Simulation summary

Formula & System & Method & Remark & Result \\
\hline
shorted capacitor of tetragonal (P4mm) BaTiO₃ (001) on SrO-ended SrRuO₃(001) and under Pt(001) & 17 cation planes thick, ending in TiO2, cubic perovskite SrRuO3 and fcc Pt strained to fit the film, abrupt single-domain model, polarized away from the top interface, planes counted from the interface that the polarization points away from & r²SCAN+rVV10 & not checked against measurements & electronic density of states D(E_F) in cation layer 7 2.8e-05 per eV per cation; electronic density of states D(E_F) in cation layer 8 3.4e-07 per eV per cation; electronic density of states D(E_F) in cation layer 9 5.6e-06 per eV per cation; electronic density of states D(E_F) in cation layer 10 2.1e-07 per eV per cation; electronic density of states D(E_F) in cation layer 11 3.4e-05 per eV per cation; electronic density of states D(E_F) in cation layer 12 2.1e-06 per eV per cation \\
shorted capacitor of wurtzite AlN (0001) on Pt(111) and under Ti-ended TiN(111) & 8 cation planes thick, fcc Pt and rock-salt TiN strained to fit the film, abrupt single-domain model, polarized away from the top interface, planes counted from the interface that the polarization points away from & r²SCAN+rVV10 & not checked against measurements & electronic density of states D(E_F) in cation layer 7 0.0038 per eV per cation; electronic density of states D(E_F) in cation layer 8 0.0080 per eV per cation \\
shorted metal/Al₀.₆₇Sc₀.₃₃N/metal structure ((0001)-oriented wurtzite film, Ru(0001) electrodes) & 8 cation planes thick, ordered alloy with zigzag chains of the rarer cation, hcp Ru strained to fit the film, abrupt single-domain model, with 2/3 N added for each outermost cation at its top interface, polarized toward the top interface, planes counted from the interface that the polarization points away from & r²SCAN+rVV10 & not checked against measurements & electronic density of states D(E_F) in cation layer 7 0.0025 per eV per cation; electronic density of states D(E_F) in cation layer 8 0.018 per eV per cation \\
ferroelectric o-phase (Pca21) Hf₀.₅Zr₀.₅O₂ (001) layer between two grounded W (110) contacts & 8 cation planes thick, ordered alloy, bcc W strained to fit the film, abrupt single-domain model, polarization counted from cubic fluorite, polarized from bottom to top, with one added H atom between cation planes 7 and 8 from the bottom, one per 79 Å², neutral cell, planes counted from the interface that the polarization points away from & r²SCAN+rVV10 & not checked against measurements & electronic density of states D(E_F) in cation layer 7 0.0079 per eV per cation; electronic density of states D(E_F) in cation layer 8 0.20 per eV per cation \\